First-principles data

trigonal GeSi₄H₂ in P3̄m1, no. 164 was studied in r²SCAN+D4, where its ΔE_f equals 0.04 eV/atom.
Within r²SCAN, rhombohedral Co₃NiSi₄ in R3, no. 146 is found to have a mean atomic volume of 10.6 Å^3/atom.
tetragonal Ta₄FeRu₂ in I4/mmm, no. 139 was studied in r²SCAN (remark: the magnetic order is undecided), where its net magnetic moment μ equals 0.16 Bohr magnetons per atom.
Within r²SCAN+rVV10, tetragonal Rb₂K₄Mg₃Si₃Te₆Se₆ in P4̄2₁m, no. 113 is found to have a calculated density of 4.00 g/cc, a decomposition energy (negative if stable) of 12 meV atom⁻¹ and a cohesive energy of the solid of 3.39 eV/atom.